Calculated properties

* Rh [Fm-3m], C_i-F_Rh defect pair (F off-center), supercell with 108 lattice sites: RPBE on rescaled r2SCAN geometries (remark: not checked against measurements; may include binding to the vacancy beside F) E_bind for the most energetically favourable geometry found (positive if bound) 0.357 eV
* O vacancy with 2 H atoms added near the interface between SiO₂ and the polar faces of GaN, 2.5 Å from the Ga-face GaN (0001) interface (interface 1) into the amorphous SiO₂: HISS (remark: one site in one model; the defect moves or rebonds away from this site; the passivant doesn't stay bonded at the defect; not checked against measurements) E_bind (positive = bound) referenced to 2 H atoms in vacuum, EF = EV of GaN 9.32 eV
* hexagonal-phase La₂O₃(0001), bare, band of the Hf-Cl stretch of Cl bonded to Hf (mixed with the La-O stretch of O bonded to Hf and two La; one mode per cell) at the reacting site after the step HfCl4 → HfCl3* + Cl*, slab model with a cell area of 1.2 nm²: r2SCAN+rVV10 (remark: not checked against measurements; other bonds also changed, which the equation doesn't show; the product may have lower forms) surface-normal component of the infrared intensity per cell 64 km/mol
* the transition state of the gas-phase ligand exchange ReF6 + Zn(C2H5)2 → Re(C2H5)F5 + Zn(C2H5)F, doublet path: ωB97X-D3(BJ) r_Zn–F (forming bond) 2.71 Å, Mayer's bond order for the nascent zinc-fluorine bond 0.03
* a Si dangling bond (backed by three N) with P in place of the Si near the interface of Si3N4 on the polar faces of GaN, 5.1 Å into the amorphous Si3N4 from interface 2, the N face, (000-1), of GaN against Si3N4: HSE06 (remark: one site in one model) total spin magnetic moment (q = 0) 0.00 μ_B, shortest bond length of the P atom, to N, charge state 0 1.676 Å, IAO atomic charge of P for the defect in charge state 0 0.98 e
* cubic diamond (C), substitutional selenium (Se_{C}), spin-polarized, total moment 1 μB at charge state -1 and 0 μB at charge state -2, not the lowest-energy structure but a metastable one at charge state -1: DD-r2SCAN (remark: such values missed their lab check) luminescence band width at 0 K for capture of a hole by the defect with charge -2 0.22 eV
* the reaction HfCp(NH)Cl2* + H* → HfCp(NH)Cl* + HCl* on Hf/N-terminated HfN(100): harmonic transition-state theory on optB88-vdW//rev-vdW-DF2 (remark: the same calculation in rev-vdW-DF2 missed its lab check on barriers; the surface itself rearranges; freeing the products takes more than this barrier; only an estimate, as no saddle converged; a reactant or product has no intact minimum) log10 of the site-normalized forward rate constant in s⁻¹ at unit coverages, 200 °C -10.3, log10 of the site-normalized forward rate constant in s⁻¹ at unit coverages, 300 °C -6.3, log10 of the site-normalized forward rate constant in s⁻¹ at unit coverages, 400 °C -3.5
* bare Ta(110) slab, C atom (bonded to 3 H and C) of intact adsorbed acetic acid, adsorption density 0.81 nm⁻²: PBEsol ΔSCF on r2SCAN+rVV10 geometries (remark: at best metastable, as a reacted form is lower) BE(C 1s) relative to the Fermi edge with single-line experimental calibration 285.45 eV
* the gas-phase protolysis In(CH3)3 + HBr → In(CH3)2Br + CH4: ωB97X-D3(BJ) R_In–C (reacting bond in reactant 1) 2.15 Å, In-C Mayer BO (reacting bond, reactant 1) 1.03, In partial charge in the first reactant (Hirshfeld scheme) 0.60 e, H–Br interatomic distance for the bond undergoing reaction in the second reactant 1.42 Å, H–Br Mayer bond order in the second reactant (reacting bond) 0.99
* planar-constrained hexagonal h-Zn₀.₆₇Mg₀.₃₃O doped with La on 12.5% of cation sites and charge-balanced by 6.25% cation vacancies, fully relaxed Zn₂₃Mg₁₆La₆O₄₈ supercell, one special quasi-random structure: r2SCAN+rVV10 average effective coordination number of O 3.8, d_mean(O), bond length 2.045 Å
* Cu [Fm-3m], Co-S complex formed by replacing two Cu atoms with one Co and one S, supercell of 108 sites, pair distance 4.39 Å, ideal sites 4.37 Å apart, 2 shared host neighbours: r2SCAN d_min(S-Cu) 2.56 Å, off-centre shift of sulfur relative to its lattice site 0.01 Å
* amorphous In-Ga-O with In:Ga = 1:1, O atom (bonded to 3 In and 1 Ga at 1.97 to 2.40 Å), quenched structure 8, no defects: LAK on r2SCAN geometries (remark: such values missed their lab check; a learned potential made the glass) ¹⁷O C_Q 4.07 MHz
* Mo₃Si [Pm-3n], argon interstitial migration, at the highest-energy saddle point for 3D diffusion, Ar coordinated by 1 Si and 4 Mo: r2SCAN vibrational quantum of Ar for the lower of two modes orthogonal to the reaction coordinate (rigid host) 40 meV, upper local-mode energy ħω_⊥ of argon transverse to the path (frozen host) 51 meV
* low-density a-InGaZnO₄ (ρ = 5.24 g/cm³), O atom (neighbours Ga at 1.86 Å (which has 4 O), Ga at 1.90 Å (4 O), Zn at 2.03 Å (4 O), Zn at 2.27 Å (4 O)), no defects, quench #7, broadening = 1 eV, energy calibrated to expt. ZnO peak: r2SCAN with half a core hole (remark: such values missed their lab check; a learned potential made the glass) photon energy at which the O K-edge absorption cross section first reaches 0.25 Mb 533.19 eV, O K-edge XAS centroid (528–548 eV) 539.09 eV, energy position of peak 1 of 3 in the O K-edge X-ray absorption near-edge structure 535.5 eV, energy position of oxygen K-edge XANES peak 2 of 3 538.2 eV, O K-edge XANES peak position (peak 3 of 3) 546.1 eV
* gaseous VCl3(NiPr2)⁺, singlet, cation of: trichloro(diisopropylamido)vanadium: PBE0-D3(BJ)//ωB97X-D3(BJ) (remark: the ion is at best metastable) singlet–triplet electronic energy gap (ET − ES) 0.48 eV
* hydroxylated m-HfO₂(-111) surface (OH coverage: 2.3 nm⁻² terminal, 2.3 nm⁻² bridging), band of the Hf-O stretch of OH bonded to Hf (one mode per cell) at the reacting site before the step O-H* + O-Hf(OH)3* → (O)2Hf(OH)2* + H2O (earlier: HfCl4 binds at O-H and loses Cl as HCl, then H2O replaces the grafted group's Cl with OH, releasing HCl (three times)), slab model with a cell area of 1.3 nm²: rev-vdW-DF2 average length of the stretching bonds 1.928 Å
* the reaction Ir(CH2CHCHCH2)(Cp)* → Ir(cyclo[CCHCHCHCH])(CH2CHCHCH2)* + H* on Ir(111) precovered with 7.4 O per nm², 1.61 nm² cell: RPBE//rev-vdW-DF2 (remark: the reactant is unbound in this method, so this means little) reaction barrier measured from the adsorbed reactant 0.60 eV
* reaction Ta(Cp)* → Ta* + (Cp)* on Si-terminated TaSi2(10-12) precovered with 15.7 Si per nm², periodic surface cell of 1.53 square nanometres: harmonic transition-state theory on optB88-vdW//rev-vdW-DF2 (remark: the same calculation in rev-vdW-DF2 missed its lab check on clean surfaces' barriers; the surface itself rearranges; the layer has a lower arrangement that the search missed; the layer is metastable; DFT didn't follow the whole path) log₁₀ of the forward rate constant kf (s⁻¹) at 200 °C -19.5, log₁₀ of the forward rate constant kf (s⁻¹) at 300 °C -13.8, log₁₀ of the forward rate constant kf (s⁻¹) at 400 °C -9.7
* adsorbate-free Co(0001) surface, ordered monolayer of the phosphonic acid C10H6F17O3P (R-PO(OH)2 → RPO3* + H2, R = 1H,1H,2H,2H-perfluorodecyl), Γ = 2.72 molecules nm⁻², 1/cell: rev-vdW-DF2 (remark: this kind of calculation missed its lab check) molecular layer thickness, taken as the vertical distance from the uncoated surface's top atom to the layer's top atom, H not counted 13.1 Å
* amorphous Nb2O5, reaction Nb-O + CH3OH → Nb-OCH3 + H-O of one molecule with one Nb-O bond, at the bond with the lowest transition state found: PBE0-D3(BJ) on r2SCAN+rVV10 geometries (remark: barely checked against measurements; a learned potential made the glass; probably about 0.2 eV too low, to judge by coupled cluster on molecules; the search is unsure in glasses with a metal; the attacked bond doesn't fully break) energy barrier relative to the most stable pre-reaction complex at the bond 0.22 eV
* oxidation of Si(SiH₃)₂F-H at its Si-H bond by H₂O₂ with added HCl in aqueous solution (cluster model of Si), stepwise oxidation by 1 molar preassociated etchant with 3 added explicit waters: LC-ωPBE-D3(BJ)/SMD//B3LYP-D4 (remark: this method missed its lab check) Gibbs free energy of the reactant complex relative to the separated reactants at 25 °C 8.2 kJ/mol, free energy ΔG of the reaction intermediate referenced to infinitely separated reactants (adduct, 25 °C) 64.1 kJ/mol, G_rel of TS2 (H–O formation, Si–H and O–O scission, 25 °C, zero at isolated reactants) 132.6 kJ/mol, product-complex free energy at 25 °C, referenced to the free reactants -430.0 kJ/mol
* regular Si–Si linkage near the (001) Si/SiO₂ interface (model #3), 1.6 Å into the Si from interface 1, total charge 0, reaction: Si-Si + HCl → Si-Cl + H-Si: r2SCAN+rVV10 (remark: one path at one site in one model; more than one step, with one saddle converged; not checked against measurements) ETS − EIS 1.38 eV, reverse barrier 0.90 eV
* α-cristobalite SiO2(101) with 4.9 single silanols per nm², reaction O-H* + POCl3 → O-POCl2* + HCl (first ligand exchange), 1.63 nm² cell: transition-state theory on rev-vdW-DF2//r2SCAN+rVV10 (remark: r2SCAN+rVV10 missed its lab check on barriers) base-10 logarithm of the forward reaction rate constant (s⁻¹) from the adsorbed complex at 300 °C -1.2, base-10 logarithm of the forward reaction rate constant (s⁻¹) from the adsorbed complex at 400 °C 0.7
* amorphous Ga-Zn-O with Ga:Zn = 1:2, Zn atom (bonded to 4 O; 2.75 Å from the defect) at interstitial H (charge -1; as H on metal; nearest metals Zn at 1.7 Å, Ga at 1.7 Å, Ga at 2.7 Å, Zn at 2.8 Å and Zn at 3.1 Å): r2SCAN (remark: not checked against measurements; a learned potential made the glass; usually not the lowest form at this charge; without the cell's charged background, about 0.2 eV higher per unit of positive charge; with the core hole its sign may differ) initial-state Zn 1s core-level binding energy shift relative to the Zn average in the defect-free film -0.11 eV, initial-state Zn 1s core-level binding energy shift relative to the same atom in the defect-free structure 0.17 eV
* gaseous Pt(PF3)3, name: tris(trifluorophosphine)platinum: G0W0@ωB97X-D3(BJ)//ωB97X-D3(BJ) (remark: not checked against measurements) electron binding energy of occupied level 7, numbered downward from the highest with degenerate levels taken together 16.5 eV, electron binding energy of occupied level 8, numbered downward from the highest with degenerate levels taken together 17.6 eV, electron binding energy of occupied level 9, numbered downward from the highest with degenerate levels taken together 18.9 eV, electron binding energy of occupied level 10, numbered downward from the highest with degenerate levels taken together 19.6 eV, electron binding energy of occupied level 11, numbered downward from the highest with degenerate levels taken together 22.8 eV, electron binding energy of occupied level 12, numbered downward from the highest with degenerate levels taken together 38.5 eV
* reaction Ru(C6H6)* → Ru(cyclo[CCHCHCHCHCH])* + H* on Ru/Si-terminated CsCl-type RuSi(110) precovered with 14.4 Si per nm², periodic surface cell of 0.97 square nanometres: RPBE//rev-vdW-DF2 (remark: the surface itself rearranges; the barrier may be too low, as DFT didn't follow the whole path) reaction barrier measured from the adsorbed reactant 2.00 eV, Ea of the reverse step, with the products adsorbed apart as the reference 1.39 eV
* parallel WSi₂N₄ bilayer in the intermediate stacking midway from AbBcBbA BcCaCcB to AbBcBbA CaAbAaC, layers pressed together at 8 GPa, registry given from bottom to top, anions as capital letters: HSE06-D3(BJ) on r2SCAN+rVV10 geometries (remark: not checked against measurements; sensitive to the layer spacing, which this method didn't relax) energy (enthalpy) relative to AbBcBbA BcCaCcB stacking 47.09 meV per unit cell
* HfSiO₄ [I4₁/amd], silicon-on-hafnium antisite defect complexed with yttrium incorporated on the hafnium sublattice (Si_{Hf}–Y_{Hf}), charge 0, spin 1/2, about Cs symmetry, nucleus: Si with 4 O at 1.59 to 1.65 Å, 3.1 Å from the atom with the most spin: r2SCAN on HSE06 geometries (remark: a lower, rearranged state exists) Voronoi spin population of the atom -0.002 electrons
* reaction Mo(Cp)* + H* → Mo* + CpH* on Mo(110): harmonic transition-state theory on optB88-vdW//rev-vdW-DF2 (remark: the same calculation in rev-vdW-DF2 missed its lab check on barriers; an adsorbate's ring lies on the surface, and has nearly left its metal; the saddle is only one stage's, and another may be higher; the barrier may be far too high, as the path may not begin at the reactant's lowest pose; DFT didn't follow the whole path) log10 of the site-normalized forward rate constant in s⁻¹ at unit coverages, 200 °C 2.5, log10 of the site-normalized forward rate constant in s⁻¹ at unit coverages, 300 °C 4.3, log10 of the site-normalized forward rate constant in s⁻¹ at unit coverages, 400 °C 5.5
* gas-phase ligand exchange SiH2I2 + SiH2I2 → SiHI3 + SiH3I: transition-state theory with Eckart tunneling on ωB97M-V//ωB97X-D3(BJ) (remark: not checked against measurements) log10 of the per-collision reaction probability at 100 °C in the high-pressure limit -29.3, log10 of the per-collision reaction probability at 200 °C in the high-pressure limit -24.2, log10 of the per-collision reaction probability at 300 °C in the high-pressure limit -21.0, log10 of the per-collision reaction probability at 400 °C in the high-pressure limit -18.6
* hydroxylated α-Al₂O₃(0001) surface with 5.1 terminal and 5.1 bridging OH groups per nm², surface Al atom (bonded to 5 O; 1.6 Å below the adsorbate-free surface's top heavy atom) beside reacted BCl3 (split into BCl2 (on O) and Cl (on Al)), adsorption density 0.73 nm⁻²: r2SCAN on r2SCAN+rVV10 geometries (remark: other products may be lower) Bader charge on Al in the ground state 2.51 e, Al Bader charge (core-hole state, incl. hole charge) 2.98 e
* amorphous 2:1:1 indium-gallium-zinc oxide, Zn atom (bonded to 5 O; to 4 O without the defect; 2.50 Å from the defect) at two interstitial H from a split H2 (charge 0; as one H on metal and a hydroxyl; the metals nearest to either H are In at 1.7 Å, Zn at 2.5 Å, Ga at 2.6 Å, In at 2.6 Å and Ga at 3.0 Å): HSE06 on r2SCAN geometries (remark: such values missed their lab check; a learned potential made the glass; the structure isn't a minimum in HSE06; the sign means little, as η is near 1) ⁶⁷Zn C_Q -13.5 MHz